Relaxed structures from a DFT study of a Ga vacancy near the interface of SiO2 on the polar faces of Al0.25Ga0.75N

They can include metastable forms and reference structures, such as a clean host or a free molecule. Learned potentials proposed many of the starting structures, and made any amorphous part.

A periodic cell (Al20Ga58H6N75O73Si33, charge +3), relaxed in HSE06:
265
Lattice="11.4786 0 0 -0.4415 11.4701 0 0.8757 -0.6175 24.9292" pbc="T T T"
N 8.504 7.148 0.495
N 2.317 8.815 0.45
N 4.651 11.045 0.605
N 9.428 4.119 0.696
N 6.238 4.855 0.746
N 3.305 5.693 0.712
N 0.185 6.42 0.707
N 5.421 7.907 0.678
N 1.906 0.398 0.885
N 7.234 1.867 0.907
N 1.05 3.375 0.856
N 10.767 9.552 0.863
N 7.794 10.307 0.874
N 10.384 1.105 0.956
N 4.145 2.67 0.96
Ga 8.027 5.347 1.147
Ga 10.333 7.699 1.141
Ga 1.95 7.017 1.246
Ga 7.192 8.512 1.227
Ga 4.102 9.285 1.203
Ga 3.768 0.823 1.304
Ga 11.176 4.675 1.322
Al 1.08 10.05 1.257
Ga 6.803 0.049 1.385
Al 0.612 1.635 1.446
Ga 9.025 2.36 1.403
Ga 2.805 3.955 1.415
Al 5.025 6.148 1.357
Al 9.491 10.836 1.449
Ga 5.915 3.138 1.501
N 8.047 5.411 3.239
N 10.302 7.714 3.22
N 7.158 8.453 3.244
N 4.121 9.219 3.202
N 1.123 9.972 3.197
N 3.757 0.835 3.293
N 0.643 1.633 3.321
N 11.185 4.681 3.288
N 5.022 6.185 3.256
N 1.993 7.002 3.258
N 9.442 10.767 3.35
N 6.818 0.029 3.376
N 8.986 2.389 3.365
N 5.931 3.174 3.426
N 2.824 3.981 3.359
Ga 8.519 7.197 3.473
Ga 0.205 6.462 3.83
Ga 10.822 9.51 3.824
Ga 1.977 0.323 3.851
Ga 10.346 1.116 3.898
Ga 4.131 2.636 3.929
Ga 1.053 3.424 3.931
Ga 9.42 4.187 3.89
Al 6.312 4.955 3.888
Al 3.286 5.733 3.901
Al 5.4 7.956 3.894
Al 2.414 8.752 3.875
Ga 7.681 10.188 3.94
Ga 4.584 10.987 3.924
Ga 7.226 1.84 3.969
N 5.298 7.991 5.715
N 1.958 0.37 5.812
N 10.345 1.126 5.849
N 6.317 4.958 5.803
N 3.25 5.724 5.812
N 0.21 6.456 5.832
N 2.393 8.757 5.821
N 10.82 9.556 5.791
N 7.213 1.795 5.919
N 4.113 2.638 5.881
N 0.997 3.458 5.871
N 9.455 4.23 5.861
N 4.609 10.996 5.906
N 7.673 10.155 6.046
Ga 2.791 3.958 6.446
Al 2.009 6.985 6.404
Al 4.184 9.219 6.434
Al 6.73 0.068 6.537
Ga 3.716 0.838 6.483
Ga 0.653 1.649 6.47
Ga 8.998 2.354 6.457
Ga 5.866 3.138 6.479
Al 11.207 4.704 6.458
Ga 5.035 6.319 6.473
Ga 10.683 7.869 6.55
Ga 1.137 10.087 6.454
Ga 9.559 10.837 6.482
Ga 7.981 5.12 6.606
N 7.795 8.893 6.666
N 7.627 8.806 7.903
N 11.2 4.698 8.337
N 1.954 6.988 8.311
N 6.738 0.177 8.408
N 3.686 0.908 8.437
N 0.679 1.617 8.414
N 8.986 2.425 8.371
N 5.874 3.277 8.433
N 2.82 3.933 8.387
N 8.036 5.48 8.445
N 10.355 7.808 8.393
N 4.185 9.255 8.389
N 1.078 10.139 8.423
N 9.517 10.853 8.389
N 5.071 6.283 8.515
Ga 2.345 8.796 8.938
Ga 10.358 1.18 9
Ga 7.206 1.979 9.043
Al 4.125 2.696 8.952
Ga 9.464 4.18 9.042
Ga 3.253 5.676 9.042
Ga 0.178 6.462 8.972
Ga 8.592 7.257 8.985
Ga 7.719 10.497 8.982
Al 1.979 0.413 9.079
Ga 1.055 3.413 9.053
Ga 10.814 9.616 9.137
Ga 4.546 11.073 9.071
Al 6.296 4.986 9.176
Al 5.048 7.935 9.334
N 4.093 2.766 10.779
N 10.296 1.151 10.884
N 9.435 4.142 10.928
N 0.153 6.53 10.873
N 8.492 7.301 10.9
N 2.356 8.718 10.872
N 7.691 10.319 10.858
N 2.002 0.429 11.02
N 7.253 1.954 10.978
N 0.987 3.343 10.99
N 3.197 5.761 11.018
N 4.518 11.056 11.038
N 6.312 4.964 11.11
N 10.831 9.622 11.1
N 5.301 8.106 11.185
Al 1.87 6.989 11.251
Ga 6.785 0.146 11.509
Ga 3.813 1.056 11.567
Al 0.548 1.569 11.579
Al 9.02 2.402 11.566
Ga 5.815 3.105 11.61
Ga 11.2 4.705 11.556
Ga 8.159 5.454 11.637
Ga 7.206 8.583 11.637
Ga 1.183 10.104 11.642
Ga 9.428 10.873 11.601
Ga 2.747 3.915 11.663
Ga 10.3 7.776 11.711
Al 3.904 9.402 11.732
Ga 4.956 6.206 11.866
O 5.032 1.986 13.026
O 2.624 9.789 13.124
O 11.697 0.935 13.168
O 9.311 2.149 13.24
H 2.818 3.825 13.182
H 10.352 7.851 13.239
O 6.94 -0.062 13.26
O 11.414 5.224 13.263
O 8.74 5.371 13.322
O 7.532 8.936 13.387
O 4.97 6.043 13.661
O 9.07 11.054 13.679
Si 10.29 1.102 13.962
Si 7.482 10.412 14.022
Si 10.1 5.296 14.192
O 3.24 7.708 14.557
Si 5.174 2.285 14.656
O 6.36 3.416 14.741
Si 2.972 9.287 14.709
O 4.372 10.044 14.889
Si 4.095 6.377 14.985
O 3.703 2.738 15.136
O 10.148 4.01 15.156
O 2.961 5.243 15.239
O 10.096 6.581 15.194
O 5.586 1.009 15.532
O 10.611 1.477 15.485
O 6.895 10.468 15.527
O 1.128 3.252 15.67
Si 2.658 3.762 15.834
O 7.739 5.606 15.841
O 1.871 9.543 15.844
Si 5.35 10.914 15.849
Si 11.042 2.982 16
Si 7.093 4.102 16.04
O 4.984 6.628 16.344
Si 8.921 6.679 16.291
O 8.616 8.274 16.519
O 10.904 9.646 16.647
O 8.104 3.042 16.713
O 5.879 4.311 17.088
Si 0.94 9.386 17.19
O 4.867 10.57 17.334
O 2.94 3.792 17.396
Si 9.455 9.395 17.356
O 10.579 3.101 17.551
O 8.592 10.744 17.615
Si 5.543 5.787 17.661
O 9.422 6.171 17.739
O 1.062 7.924 17.916
Si 9.026 2.984 18.058
O 1.398 10.526 18.262
O 6.881 6.288 18.472
O 4.354 5.633 18.727
O 8.849 1.597 18.835
Si 3.1 4.603 18.764
Si 5.356 -0.461 18.895
Si 8.453 0.047 18.94
Si 8.382 5.777 18.918
O 9.863 8.924 18.854
O 1.797 5.53 19.002
O 4.468 0.883 19.111
O 8.524 4.166 19.059
O 6.882 -0.076 19.15
Si 1.361 7.06 19.281
Si 1.667 -0.381 19.787
O 3.378 3.42 19.814
O 4.435 9.723 19.779
O 2.088 1.165 19.989
O 2.586 7.804 20.024
Si 3.57 1.843 20.077
Si 9.925 9.85 20.191
O 11.182 10.851 20.236
O 8.867 6.489 20.28
O 11.548 6.913 20.271
O 8.646 10.813 20.255
Si 3.259 9.1 20.706
O 2.141 10.259 20.828
Si 10.148 7.134 21.03
O 9.966 8.717 21.33
O 4.335 1.876 21.503
O 5.818 -0.259 22.083
O 3.639 8.658 22.238
O 10.089 6.454 22.545
Si 5.251 1.145 22.58
O 5.376 4.192 23.216
O 6.154 8.629 23.176
O 11.491 4.263 23.302
O 2.773 4.665 23.346
O 1.562 7.295 23.274
O 6.437 1.919 23.387
O 10.208 1.886 23.405
O 8.8 4.102 23.447
O 7.397 6.234 23.396
O 4.672 6.6 23.541
Si 2.714 8.362 23.542
Ga 6.049 10.371 23.509
O 8.233 -0.572 23.601
O 1.565 0.866 23.554
Ga 1.222 5.546 23.646
O 8.722 8.302 23.637
O 4.154 0.618 23.741
Ga 7.025 3.68 23.697
Si 8.953 6.714 23.655
O 2.011 9.837 23.723
O 10.366 10.307 23.677
Si 10.233 3.431 23.796
Si 4.221 5.058 23.831
Si 6.147 7.218 23.821
Ga 11.298 0.56 23.874
Si 2.742 -0.077 24.047
Si 8.882 9.838 24.02
H 8.066 1.199 24.812
H 1.955 2.735 24.76
H 11.579 9.072 24.775
H 5.126 2.085 24.875

A periodic cell (Al20Ga58H6N75O73Si33, charge +3), relaxed in HSE06:
265
Lattice="11.4786 0 0 -0.4415 11.4701 0 0.8757 -0.6175 24.9292" pbc="T T T"
N 2.315 8.84 0.445
N 8.501 7.152 0.498
N 4.586 11.07 0.56
N 9.403 4.18 0.717
N 3.293 5.735 0.719
N 0.165 6.457 0.724
N 5.403 7.934 0.659
N 1.048 3.421 0.85
N 6.248 4.916 0.764
N 10.794 9.529 0.845
N 1.878 0.435 0.864
N 10.393 1.202 0.948
N 7.228 1.955 0.875
N 4.138 2.713 0.952
N 7.763 10.305 0.983
Ga 6.732 0.15 1.233
Ga 10.29 7.698 1.245
Ga 7.188 8.425 1.242
Ga 4.09 9.305 1.198
Ga 3.732 0.871 1.286
Ga 11.165 4.713 1.337
Ga 8.03 5.416 1.28
Ga 1.927 7.047 1.26
Al 1.085 10.073 1.253
Al 9.57 10.889 1.282
Ga 9.017 2.427 1.415
Ga 2.797 3.999 1.417
Al 5.01 6.184 1.369
Al 0.618 1.692 1.45
Ga 5.899 3.208 1.508
N 7.148 8.479 3.227
N 4.115 9.254 3.191
N 1.127 10.001 3.189
N 9.505 10.823 3.248
N 6.769 0.127 3.282
N 3.739 0.878 3.277
N 0.645 1.67 3.321
N 11.176 4.709 3.295
N 8.049 5.511 3.309
N 5.014 6.232 3.263
N 1.982 7.031 3.263
N 10.264 7.736 3.255
Ga 7.69 10.293 3.284
N 8.979 2.439 3.37
N 5.919 3.237 3.428
N 2.818 4.017 3.359
Ga 1.963 0.346 3.841
Ga 10.821 9.515 3.803
Ga 10.34 1.155 3.865
Ga 7.216 1.905 3.937
Ga 4.126 2.677 3.928
Ga 1.046 3.464 3.931
Ga 9.403 4.251 3.931
Al 6.319 5.017 3.922
Al 3.281 5.769 3.907
Ga 0.185 6.495 3.857
Ga 8.493 7.301 3.926
Al 5.404 8.005 3.896
Al 2.41 8.772 3.872
Ga 4.569 11.023 3.873
N 5.313 8.021 5.715
N 1.921 0.359 5.805
N 10.313 1.136 5.825
N 6.34 5.019 5.83
N 3.245 5.742 5.815
N 0.212 6.455 5.846
N 2.409 8.756 5.814
N 10.839 9.512 5.776
N 7.196 1.874 5.891
N 4.123 2.66 5.883
N 0.998 3.464 5.871
N 9.439 4.264 5.891
N 4.563 11.023 5.864
N 8.504 7.394 6.03
Ga 2.789 3.978 6.447
Al 1.976 6.986 6.406
Al 4.189 9.223 6.429
Ga 1.142 10.043 6.447
Ga 3.645 0.874 6.466
Ga 0.649 1.673 6.461
Ga 8.987 2.431 6.452
Ga 5.874 3.266 6.482
Al 11.198 4.71 6.459
Ga 5.033 6.341 6.469
Ga 10.458 7.765 6.495
Ga 9.804 10.869 6.51
Al 6.461 0.36 6.573
Ga 8.058 5.467 6.571
N 7.949 8.514 6.659
N 7.734 8.492 7.893
N 6.763 0.093 8.35
N 11.209 4.662 8.342
N 1.978 6.957 8.316
N 3.693 0.876 8.421
N 0.672 1.579 8.403
N 8.998 2.37 8.362
N 5.881 3.226 8.436
N 2.825 3.901 8.386
N 10.391 7.764 8.416
N 4.195 9.222 8.382
N 1.085 10.109 8.417
N 9.51 10.792 8.351
N 8.054 5.394 8.497
N 5.087 6.244 8.517
Al 4.131 2.667 8.948
Ga 2.35 8.76 8.936
Ga 7.724 10.329 8.873
Ga 10.347 1.134 8.995
Ga 7.235 1.942 9.037
Ga 9.459 4.134 9.035
Ga 3.27 5.643 9.04
Ga 0.201 6.432 8.964
Al 1.978 0.378 9.072
Ga 1.054 3.384 9.051
Ga 8.671 7.119 9.075
Ga 10.831 9.53 9.129
Ga 4.534 11.021 9.065
Al 6.33 4.941 9.175
Al 5.058 7.892 9.329
N 4.102 2.719 10.774
N 7.693 10.235 10.775
N 10.303 1.09 10.875
N 9.451 4.082 10.934
N 0.174 6.478 10.877
N 2.368 8.678 10.87
N 2.014 0.387 11.009
N 7.265 1.893 10.959
N 0.998 3.294 10.987
N 3.213 5.715 11.019
N 8.533 7.231 10.972
N 4.527 11.014 11.018
N 6.323 4.911 11.12
N 10.84 9.574 11.091
Al 1.886 6.943 11.247
N 5.314 8.062 11.18
Ga 6.808 0.076 11.459
Ga 3.823 1.014 11.561
Al 0.558 1.522 11.571
Al 9.033 2.349 11.561
Ga 5.827 3.056 11.603
Ga 11.21 4.657 11.555
Ga 7.224 8.518 11.629
Ga 1.19 10.062 11.633
Ga 9.426 10.809 11.564
Ga 2.756 3.871 11.659
Ga 8.173 5.385 11.663
Ga 10.337 7.722 11.743
Al 3.916 9.358 11.727
Ga 4.97 6.157 11.864
O 5.051 1.959 13.027
O 2.645 9.761 13.118
O 6.955 -0.126 13.211
O 11.715 0.897 13.162
O 9.322 2.102 13.236
H 2.831 3.772 13.179
O 11.417 5.175 13.265
H 10.464 7.836 13.266
O 8.741 5.3 13.351
O 7.56 8.894 13.371
O 4.982 6.035 13.662
O 9.083 11.01 13.656
Si 10.306 1.056 13.952
Si 7.498 10.37 14
Si 10.111 5.247 14.203
O 3.242 7.689 14.574
Si 5.194 2.267 14.654
O 6.375 3.402 14.749
Si 2.981 9.269 14.71
O 4.382 10.024 14.894
Si 4.104 6.356 14.985
O 3.725 2.712 15.147
O 10.166 3.968 15.172
O 2.972 5.216 15.222
O 10.109 6.543 15.195
O 5.62 0.988 15.518
O 10.627 1.431 15.478
O 6.91 10.441 15.505
O 1.148 3.207 15.668
Si 2.671 3.739 15.829
O 1.874 9.542 15.838
Si 5.37 10.894 15.842
O 7.748 5.593 15.858
Si 11.062 2.934 16.001
Si 7.105 4.087 16.05
O 4.995 6.605 16.344
Si 8.938 6.662 16.292
O 8.634 8.26 16.515
O 8.118 3.031 16.726
O 10.906 9.65 16.654
O 5.891 4.293 17.1
Si 0.946 9.395 17.187
O 4.891 10.568 17.334
O 2.943 3.801 17.391
Si 9.458 9.386 17.359
O 10.602 3.058 17.553
O 8.584 10.729 17.623
Si 5.557 5.773 17.664
O 9.44 6.169 17.745
O 1.072 7.94 17.925
Si 9.048 2.972 18.065
O 1.402 10.543 18.253
O 6.895 6.271 18.479
O 4.363 5.634 18.727
O 8.861 1.589 18.848
Si 3.101 4.614 18.757
Si 5.359 -0.45 18.892
Si 8.453 0.043 18.947
Si 8.402 5.772 18.924
O 9.865 8.919 18.861
O 1.8 5.544 18.996
O 4.468 0.893 19.102
O 8.56 4.162 19.066
O 6.882 -0.065 19.161
Si 1.369 7.072 19.288
Si 1.666 -0.37 19.779
O 3.369 3.431 19.807
O 4.434 9.739 19.78
O 2.092 1.173 19.99
O 2.599 7.806 20.035
Si 3.572 1.857 20.068
Si 9.928 9.854 20.19
O 11.178 10.864 20.224
O 8.882 6.498 20.284
O 11.557 6.933 20.28
O 8.643 10.808 20.264
Si 3.26 9.113 20.705
O 2.131 10.261 20.82
Si 10.156 7.15 21.039
O 9.978 8.738 21.346
O 4.346 1.911 21.489
O 5.83 -0.205 22.069
O 3.65 8.696 22.243
Si 5.256 1.195 22.58
O 10.095 6.48 22.555
O 6.18 8.636 23.13
O 5.362 4.226 23.241
O 11.487 4.287 23.323
O 1.564 7.325 23.262
O 10.161 1.942 23.421
O 6.438 1.973 23.388
O 8.794 4.174 23.429
O 2.753 4.7 23.363
O 7.389 6.256 23.387
O 1.543 0.872 23.494
O 4.656 6.635 23.53
Si 2.716 8.385 23.541
Ga 5.981 10.362 23.479
O 8.171 -0.585 23.727
O 4.139 0.655 23.722
Ga 7.025 3.75 23.715
Ga 1.202 5.587 23.673
Si 8.954 6.698 23.67
O 8.733 8.307 23.681
O 2.01 9.861 23.713
Si 10.209 3.492 23.821
Si 4.201 5.095 23.842
Si 6.138 7.237 23.804
Ga 11.283 0.645 23.883
O 10.32 10.362 23.883
Si 2.725 -0.047 24.022
Si 8.834 9.825 24.102
H 8.074 1.35 24.78
H 1.953 2.798 24.754
H 11.659 8.945 24.751
H 5.126 2.139 24.869

A periodic cell (Al20Ga58H6N75O73Si33, charge +2, net moment 1 μB), relaxed in HSE06:
265
Lattice="11.4786 0 0 -0.4415 11.4701 0 0.8757 -0.6175 24.9292" pbc="T T T"
N 8.512 7.146 0.497
N 2.321 8.814 0.455
N 4.652 11.044 0.616
N 9.426 4.121 0.7
N 3.311 5.69 0.72
N 0.186 6.42 0.714
N 5.437 7.906 0.699
N 6.252 4.856 0.754
N 1.908 0.392 0.888
N 7.237 1.861 0.913
N 1.054 3.368 0.858
N 10.77 9.544 0.875
N 7.796 10.289 0.887
N 10.385 1.099 0.963
N 4.151 2.667 0.967
Ga 8.04 5.364 1.199
Ga 10.323 7.689 1.188
Ga 4.109 9.281 1.216
Ga 3.769 0.822 1.32
Ga 11.179 4.671 1.327
Ga 1.951 7.013 1.258
Ga 7.222 8.482 1.289
Al 1.079 10.043 1.273
Ga 6.811 0.041 1.397
Ga 9.027 2.36 1.41
Ga 2.808 3.951 1.423
Al 5.033 6.144 1.37
Al 0.613 1.629 1.455
Ga 5.923 3.139 1.509
Al 9.493 10.827 1.465
N 8.057 5.41 3.242
N 10.309 7.703 3.22
N 4.124 9.218 3.208
N 1.122 9.968 3.206
N 3.754 0.836 3.303
N 0.643 1.625 3.327
N 11.192 4.672 3.283
N 5.027 6.183 3.263
N 2 7 3.258
N 7.183 8.431 3.288
N 6.817 0.028 3.381
N 8.988 2.382 3.364
N 5.934 3.176 3.431
N 2.828 3.98 3.364
N 9.438 10.761 3.36
Ga 8.547 7.178 3.717
Ga 0.211 6.455 3.843
Ga 10.816 9.495 3.841
Ga 1.974 0.315 3.865
Ga 10.343 1.109 3.91
Ga 4.137 2.638 3.942
Ga 1.056 3.419 3.933
Ga 9.426 4.179 3.899
Al 6.325 4.958 3.9
Al 3.29 5.734 3.909
Al 5.41 7.956 3.903
Al 2.415 8.748 3.883
Ga 4.584 10.988 3.932
Ga 7.229 1.841 3.975
Ga 7.675 10.183 3.962
N 5.286 8.001 5.719
N 1.945 0.349 5.821
N 6.348 4.984 5.806
N 3.247 5.731 5.817
N 0.222 6.44 5.83
N 2.387 8.757 5.821
N 10.783 9.512 5.801
N 10.334 1.119 5.857
N 7.21 1.808 5.92
N 4.129 2.646 5.89
N 1.008 3.443 5.87
N 9.469 4.203 5.857
N 4.601 11.004 5.909
N 7.641 10.182 6.065
Ga 2.796 3.96 6.442
Al 11.211 4.695 6.44
Al 1.98 6.989 6.403
Ga 10.441 7.754 6.444
Al 4.17 9.227 6.432
Ga 1.09 10.048 6.448
Al 6.718 0.093 6.54
Ga 3.705 0.842 6.481
Ga 0.644 1.639 6.466
Ga 8.991 2.38 6.456
Ga 5.898 3.181 6.478
Ga 8.078 5.35 6.5
Ga 5.042 6.32 6.462
Ga 9.546 10.823 6.48
N 7.697 8.915 6.681
N 7.567 8.831 7.927
N 11.196 4.699 8.323
N 1.948 6.992 8.314
N 6.727 0.192 8.412
N 3.676 0.913 8.437
N 0.673 1.621 8.411
N 8.98 2.428 8.372
N 5.867 3.285 8.432
N 2.816 3.938 8.383
N 8.034 5.495 8.416
N 10.322 7.807 8.361
N 4.179 9.265 8.386
N 1.067 10.139 8.418
N 9.508 10.859 8.39
N 5.067 6.291 8.506
Al 4.121 2.703 8.941
Ga 0.152 6.479 8.929
Ga 2.34 8.801 8.921
Ga 10.35 1.185 8.988
Ga 7.201 1.992 9.035
Ga 1.047 3.422 9.037
Ga 9.442 4.198 9.006
Ga 3.253 5.683 9.026
Ga 8.576 7.259 8.98
Ga 7.71 10.51 8.98
Al 1.966 0.412 9.064
Al 6.309 4.996 9.139
Ga 10.797 9.594 9.096
Ga 4.539 11.081 9.064
Al 5.066 7.947 9.309
N 4.085 2.769 10.773
N 0.14 6.537 10.843
N 10.292 1.159 10.877
N 9.425 4.153 10.905
N 8.481 7.31 10.902
N 2.349 8.725 10.859
N 7.68 10.331 10.86
N 1.992 0.431 11.01
N 7.247 1.963 10.974
N 0.981 3.35 10.978
N 3.191 5.766 11.008
N 4.512 11.061 11.036
N 6.307 4.973 11.09
N 10.819 9.622 11.076
Al 1.859 6.992 11.204
N 5.298 8.113 11.17
Ga 6.777 0.159 11.506
Ga 3.802 1.058 11.547
Al 9.016 2.414 11.549
Ga 11.19 4.715 11.524
Al 0.543 1.578 11.565
Ga 5.81 3.117 11.59
Ga 2.738 3.924 11.65
Ga 8.152 5.461 11.621
Ga 7.2 8.592 11.631
Ga 1.168 10.102 11.604
Ga 9.424 10.877 11.57
Ga 10.294 7.78 11.689
Al 3.897 9.403 11.716
Ga 4.952 6.212 11.843
O 5.035 1.998 13.021
O 2.636 9.777 13.12
O 11.698 0.957 13.161
O 9.307 2.165 13.229
H 2.81 3.829 13.171
O 11.399 5.221 13.24
H 10.358 7.852 13.219
O 6.935 -0.046 13.26
O 8.723 5.364 13.316
O 7.523 8.949 13.385
O 4.969 6.055 13.646
O 9.069 11.066 13.673
Si 10.286 1.114 13.945
Si 7.484 10.427 14.012
Si 10.09 5.297 14.172
Si 5.177 2.288 14.646
O 3.249 7.711 14.585
O 6.36 3.422 14.745
Si 2.979 9.29 14.703
O 4.376 10.052 14.896
Si 4.107 6.377 14.978
O 3.706 2.735 15.135
O 10.15 4.022 15.153
O 2.974 5.242 15.237
O 10.091 6.583 15.178
O 5.59 1.017 15.533
O 10.608 1.486 15.472
O 6.904 10.48 15.524
O 1.132 3.258 15.664
Si 2.663 3.763 15.827
O 7.742 5.603 15.847
O 1.874 9.55 15.839
Si 5.359 10.922 15.847
Si 11.044 2.987 15.987
Si 7.1 4.098 16.041
O 5.003 6.615 16.338
Si 8.927 6.678 16.284
O 8.621 8.272 16.519
O 10.909 9.647 16.649
O 8.113 3.036 16.709
O 5.894 4.3 17.102
Si 0.949 9.388 17.186
O 4.887 10.575 17.337
O 2.942 3.794 17.391
Si 9.46 9.393 17.355
O 10.588 3.101 17.542
O 8.596 10.742 17.616
Si 5.556 5.781 17.659
O 9.432 6.171 17.732
O 1.069 7.926 17.916
Si 9.038 2.982 18.052
O 1.41 10.528 18.257
O 6.892 6.287 18.473
O 4.363 5.631 18.723
O 8.862 1.596 18.833
Si 3.108 4.602 18.759
Si 5.368 -0.461 18.898
Si 8.463 0.047 18.943
Si 8.396 5.778 18.914
O 9.867 8.922 18.852
O 1.807 5.531 18.999
O 4.478 0.882 19.108
O 8.537 4.166 19.051
O 6.892 -0.072 19.16
Si 1.37 7.061 19.282
Si 1.679 -0.384 19.784
O 3.388 3.417 19.808
O 4.446 9.723 19.78
O 2.1 1.163 19.988
O 2.598 7.804 20.018
Si 3.583 1.841 20.078
Si 9.937 9.846 20.191
O 11.192 10.849 20.226
O 8.883 6.488 20.275
O 11.558 6.91 20.271
O 8.659 10.812 20.255
Si 3.271 9.097 20.711
O 2.151 10.255 20.823
Si 10.159 7.128 21.039
O 9.984 8.715 21.326
O 4.353 1.873 21.498
O 5.821 -0.265 22.101
O 3.648 8.649 22.238
O 10.092 6.45 22.548
Si 5.258 1.144 22.591
O 5.382 4.191 23.224
O 6.157 8.628 23.195
O 11.494 4.265 23.308
O 2.78 4.674 23.349
O 1.575 7.293 23.269
O 6.443 1.921 23.391
O 10.221 1.887 23.409
O 8.803 4.09 23.425
O 7.406 6.233 23.408
Si 2.723 8.358 23.55
Ga 6.051 10.37 23.535
O 8.237 -0.577 23.619
O 1.565 0.856 23.553
O 4.688 6.6 23.558
O 8.732 8.302 23.621
O 4.15 0.628 23.742
Ga 7.034 3.686 23.714
Ga 1.224 5.548 23.667
Si 8.962 6.715 23.671
O 2.025 9.837 23.712
O 10.364 10.305 23.683
Si 10.233 3.433 23.804
Si 4.228 5.059 23.843
Si 6.162 7.219 23.845
Ga 11.298 0.556 23.891
Si 8.884 9.828 24.038
Si 2.744 -0.08 24.053
H 8.068 1.193 24.818
H 1.961 2.725 24.764
H 11.579 9.054 24.786
H 5.13 2.081 24.882
